{"compound": "dissociation of adsorbed CH3CHCH2 into adsorbed CH2CHCH2 and H on Al(CH3)-precovered Al/Rh-terminated RhAl(110) (5.9 Al(CH3)/nm²)", "system": "1.01 nm² cell", "method": "RPBE//rev-vdW-DF2", "remark": "not checked against measurements; the surface itself rearranges; an adsorbed state may be short-lived", "ΔEr (each adsorbed species calculated separately) [eV]": 2.17}
{"compound": "aqueous species Sc(C2HO4)(H2O)5²⁺", "system": "pentagonal bipyramidal, singlet, ligand bound by 2 carboxyl O, protonated at carboxyl O; ligand, in any protonation state: oxalate", "method": "ωB97M-V/SMD//B3LYP-D4 with 12 explicit outer waters", "total intrinsic atomic orbital (IAO) charge on the outer waters [e]": 0.79}